{"compound": "LaCu₂PS₂", "space_group": "I4/mmm", "method": "MACE-MPA-0 (machine-learned potential)", "lowest optical phonon at the zone centre (negative if imaginary) [cm⁻¹]": -26.38}
{"compound": "Zn₃PSb", "space_group": "P3m1", "system": "at 2 gigapascals", "method": "DFT-PBEsol", "volume [Å³ per atom]": 18.2}
{"compound": "SiSn", "space_group": "P3m1", "method": "DFT (r2SCAN)", "density of states at the Fermi level [states/eV per atom]": 0.169}
{"compound": "La₂RuAlO₆", "space_group": "I4/m", "method": "DFT-PBE", "formation energy [eV per atom]": -2.65}